First-principles data

## Cs3AuIBr in Imm2
r2SCAN+SOC results
mixing enthalpy with respect to Immm Cs$_3$AuI$_2$ and Immm Cs$_3$AuBr$_2$: 4.019 meV per atom